Calculated properties

Ba4Zr3O10 (I4/mmm)
functional: HSE
calculated minimum direct band gap: 4.89 eV